DFT results

According to DFT (LDA), a neutral Ir vacancy in TaMoIr2 (P4/mmm) (32-atom cell) has a density of states within about 0.4 eV of the Fermi level of 0.795 states/eV per atom.
According to hybrid DFT (HSE06), a neutral interstitial O atom in Hf2Pt9Sc (P4/mmm, no. 123) (24-atom simulation cell) has a density of states within about 0.4 eV of the Fermi level of 0.329 states/eV per atom.
At the SOGGA11 level, W replacing Ti in NiAs-type SeTi (P6_3/mmc, no. 194) (1 out of 18) shows a density of states within about 0.4 eV of the Fermi level of 0.735 states/eV per atom.
At the DFT-PBEsol level, MgPdSr (Pnma, no. 62) shows a density of states within about 0.4 eV of the Fermi level of 0.432 states/eV per atom, a shear modulus (Hill average) of 23.13 GPa, a Young's modulus (Hill average) of 59.69 GPa, a Poisson's ratio (Hill average) of 0.290, a longitudinal speed of sound in a polycrystal of 3.953 km/s and a transverse speed of sound in a polycrystal of 2.148 km/s.